Calculated properties

Calculations on L12 Fe$_{3}$Ga [Pm$\bar{3}$m] (shear strain of +4.5% between the [001] and [110] directions) with HSE06 hybrid DFT yield a magnetic moment of 2.1 μB per atom.